Computed values

Calculations on the point defect Be_Mg in ordered Mg0.25Zn0.75Se [P-43m] (an ordered alloy) with DD-RSH-CAM yield a distance from the Be atom to its nearest neighbour, Se (charge +2) of 2.17 Å and a displacement of the Be atom from the lattice site (charge +2) of 0.34 Å.